First-principles data

We ran PET-OMAD-S (machine-learned potential) on MoSi₈TaWZr (P2) and found that its cell volume per atom is 14.2 Å³/atom.